GGA-PBEsol predicts that the band of the O-H stretch of weakly hydrogen-bonded OH bonded to Si (the lower in wavenumber of 2 such; one mode per cell) at the reacting site before the step O-H* + BCl3 → O-BCl2* + HCl on Q³ α-cristobalite SiO2(101) surface (4.9 SiOH nm⁻²) (1.6 nm² cell) (remark: not checked against measurements) has an infrared intensity (per cell, field normal to the surface) of 15 km/mol.